Simulation summary

SiGe3 (R3m), -3% biaxial strain in the (0001) plane / r²SCAN / energy relative to the unstrained structure: 25.84 meV/atom / average in-plane stress (tensile positive): -6.601 GPa
ordered InSe$_{0.75}$S$_{0.25}$ (R3m, #160), uniaxial [11$\bar{2}$0] strain of -1% / rVV10 / energy relative to the unstrained structure: 0.486 meV/atom / tension-positive uniaxial stress: -0.528 GPa
InAl2NAs2 (I-4m2), +2% biaxial strain in the (001) plane / MS2 / energy relative to the unstrained structure: 6.108 meV/atom / average in-plane stress (tensile positive): 2.639 GPa
Cs$_{2}$PbBrI$_{3}$ (Immm, #71), biaxially strained by +1.6% in the (001) plane, cell otherwise fixed / GGA-PBEsol / energy relative to the unstrained structure: 2.763 meV/atom / average in-plane stress (tensile positive): 0.535 GPa
Zn3MoN4 (Pmn21), -3% biaxial strain in the (001) plane, other dimensions held / GGA-PBEsol (remark: doubtful: two programs disagree under PBEsol) / energy relative to the unstrained structure: 26.24 meV/atom
ordered Si$_{0.5}$Sn$_{0.5}$ (P6$_{3}$mc, #186), (0001) in-plane biaxial strain of -2% / GFN1-xTB (tight binding) / energy relative to the unstrained structure: 7.357 meV/atom / average in-plane stress (tensile positive): -2.170 GPa
AgInTe$_{2}$O$_{8}$ (C2/m, #12), (001) in-plane biaxial strain of -1.5% / r²SCAN+SOC / energy relative to the unstrained structure: 1.530 meV/atom / average in-plane stress (tensile positive): -1.025 GPa
InGaO$_{3}$ II, (11$\bar{2}$0) in-plane biaxial strain of +1.6% / PET-OMat-S (machine-learned potential) / energy relative to the unstrained structure: 4.847 meV/atom / average in-plane stress (tensile positive): 4.009 GPa
RbPbTlBr$_{6}$ (P312, #149), biaxially strained by +1.5% in the (11$\bar{2}$0) plane, cell otherwise fixed / r²SCAN+rVV10 / energy relative to the unstrained structure: 1.518 meV/atom / average in-plane stress (tensile positive): 0.405 GPa
SrSnO$_{3}$ (Imma, #74), sheared by +4.5% between the [001] and [100] axes / PET-OMAD-S+D3(BJ) (machine-learned potential) / energy relative to the unstrained structure: 4.582 meV/atom / shear component of the stress tensor: 2.479 GPa
NaHf$_{2}$N$_{3}$ (P$\bar{3}$m1, #164), biaxially strained by +1% in the (0001) plane, cell otherwise fixed / vdW-DF3-opt2 / energy relative to the unstrained structure: 3.451 meV/atom / average in-plane stress (tensile positive): 4.694 GPa
Bi$_{2}$O$_{2}$S (Pnnm, #58), uniaxial [001] strain of +1% / BEEF-vdW / energy relative to the unstrained structure: 0.622 meV/atom / tension-positive uniaxial stress: 1.155 GPa